Computed values

[r2SCAN+D3(BJ)] 1T-vanadium ditelluride, shear strain of +4.5% between the [11̄00] and [112̄0] directions: DOS within ~0.2 eV of E_F = 0.484 states/eV per atom, mean Fermi speed = 3.290 10⁵ m/s, spin polarisation near the Fermi level = 57.67 %, largest local magnetic moment (spin contribution) = 1.631 μ_B, elastic strain energy = -8.234 meV per atom, tangential stress = -0.135 GPa
[DFT (LDA)] Zr2Ge [P4/nmm]: lowest optical-branch frequency at the BZ center (negative for an imaginary mode) = 107.1 1/cm
[PET-MAD-S 1.6 (machine-learned potential)] WV2C3 [Cm]: E_form = -0.34 eV per atom
[hybrid DFT (HSE06)] MnRh₂Ga [Fm3̄m, No. 225], uniaxially strained by +1.5% along [001]: lowest optical-branch frequency at the BZ center (negative for an imaginary mode) = 182.6 1/cm
[r2SCAN+D3(BJ)] Re2MoS3Se2Te [Cm]: maximum phonon frequency at Γ (simulation cell) = 419.2 1/cm
[MACE-MPA-0 (machine-learned potential)] Sr4BiMoH4 [Cmmm]: B_0 = 26 GPa
[DFT (PBEsol)] CdZnIn4O8 [F-43m] (remark: doubtful): low-frequency dielectric constant = 11.7
[DFT (PBEsol)] AlLaZnIn2 [I4mm]: B_0 = 68 GPa
[PET-OMat-S (machine-learned potential)] CdZn₇S₅Se₃ [P3m1, No. 156]: lowest optical-branch frequency at the BZ center (negative for an imaginary mode) = 26.56 1/cm
[LAK] BaPt2As [I-42d], at 1.5 GPa: DOS within ~0.2 eV of E_F = 0.262 states/eV per atom
[hybrid DFT (HSE06)] In₂GaAlSbP₃ [P1, No. 1]: calculated E_gap = 1.44 eV
[DFT (r2SCAN)] SrGa₂Se₄ (strontium selenogallate) [I422, No. 97]: low-frequency dielectric constant = 10.7
[HSE03] HfV3S6 [R-3]: Debye temperature Θ_D from the average sound velocity = 317.0 K
[DFT (PBEsol)] InGa2AlAs4 [Amm2], -3% uniaxial strain along [100], other dimensions held: elastic strain energy = 8.612 meV per atom, uniaxial normal stress (compression negative) = -3.928 GPa
[TASK] BaOsRuO₆ [P312, No. 149]: DOS within ~0.2 eV of E_F = 0.498 states/eV per atom, largest local magnetic moment (spin contribution) = 0.022 μ_B
[PET-OMat-S (machine-learned potential)] Mg₆GeO₈ [Fm3̄m, No. 225]: polycrystalline P-wave velocity = 8.371 km s⁻¹, polycrystalline shear wave velocity = 5.067 km s⁻¹, Debye temperature Θ_D from the average sound velocity = 768.5 K